{"compound": "V6Mo", "space_group": "C2/m", "system": "(100) surface, 4.4 Å film", "method": "r²SCAN+SOC", "density of states within about 0.2 eV of the Fermi level [states/eV per atom]": 1.153}
{"compound": "AgCuSn", "space_group": "F-43m", "system": "(110) surface, 6.4 Å film", "method": "HSE12s", "remark": "doubtful", "density of states within about 0.2 eV of the Fermi level [states/eV per atom]": 0.388}
{"compound": "Mg4PdZn2(0001) surface", "space_group": "#166", "system": "thickness t = 21.6 Å", "method": "WC", "density of states within about 0.2 eV of the Fermi level [states/eV per atom]": 0.366}
{"compound": "CoGe2(100) surface", "space_group": "#12", "system": "thickness t = 10.8 Å", "method": "DFT (LDA)", "density of states within about 0.2 eV of the Fermi level [states/eV per atom]": 0.524}
{"compound": "RuB2(110) surface", "space_group": "#59", "system": "thickness t = 9.7 Å", "method": "DFT-PBEsol", "density of states within about 0.2 eV of the Fermi level [states/eV per atom]": 0.346}
{"compound": "PdPtGe(100) surface", "space_group": "#129", "system": "thickness t = 5.7 Å", "method": "DFT-PBEsol", "remark": "doubtful", "density of states within about 0.2 eV of the Fermi level [states/eV per atom]": 0.450}
{"compound": "MnRhPtAl(110) surface", "space_group": "#216", "system": "thickness t = 4.3 Å", "method": "WC", "density of states within about 0.2 eV of the Fermi level [states/eV per atom]": 0.444, "spin polarisation near the Fermi level [%]": 16.36, "largest spin moment on one atom [μB]": 3.777}
{"compound": "D019 Co3Pt(0001) surface", "system": "thickness t = 4.1 Å", "method": "r²SCAN+rVV10", "density of states within about 0.2 eV of the Fermi level [states/eV per atom]": 0.844, "spin polarisation near the Fermi level [%]": -64.05, "largest spin moment on one atom [μB]": 2.170}
{"compound": "Co4PdAl5", "space_group": "P4/mmm", "system": "(110) surface, 6.0 Å film", "method": "DFT-r2SCAN", "density of states within about 0.2 eV of the Fermi level [states/eV per atom]": 0.455, "spin polarisation near the Fermi level [%]": -7.82, "largest spin moment on one atom [μB]": 1.109}
{"compound": "WSi", "space_group": "P4/nmm", "system": "(100) surface, 11.0 Å film", "method": "rev-vdW-DF2", "density of states within about 0.2 eV of the Fermi level [states/eV per atom]": 0.518}
{"compound": "MnAl(100) surface", "space_group": "#51", "system": "thickness t = 8.5 Å", "method": "PBEsol+SOC", "density of states within about 0.2 eV of the Fermi level [states/eV per atom]": 0.795, "largest spin moment on one atom [μB]": 2.684, "largest orbital moment on one atom, in size [μB]": 0.022}
{"compound": "Ba2SrAg(100) surface", "space_group": "#62", "system": "thickness t = 8.5 Å", "method": "HSEsol", "density of states within about 0.2 eV of the Fermi level [states/eV per atom]": 1.021}
{"compound": "Ti2TaRu6Al3(10-10) surface", "space_group": "#164", "system": "thickness t = 3.7 Å", "method": "DFT-r2SCAN", "density of states within about 0.2 eV of the Fermi level [states/eV per atom]": 0.854}
{"compound": "TaAl6(101) surface", "space_group": "#139", "system": "thickness t = 8.4 Å", "method": "MS-B86bl", "density of states within about 0.2 eV of the Fermi level [states/eV per atom]": 0.570}
{"compound": "Y2PtTe", "system": "(11-20)-oriented slab, about 12 Å thick, orientation given in the ordered crystal's axes, with iridium in place of the outermost platinum", "method": "MS-B86bl", "remark": "doubtful: the average over energy may be far from the value at the Fermi level itself, and can even change the other way", "density of states within about 0.2 eV of the Fermi level [states/eV per atom]": 0.395}
{"compound": "Ti3Ru2Pt", "space_group": "P4/mmm", "system": "(101) surface, 8.8 Å film", "method": "DFT (LDA)", "density of states within about 0.2 eV of the Fermi level [states/eV per atom]": 0.797}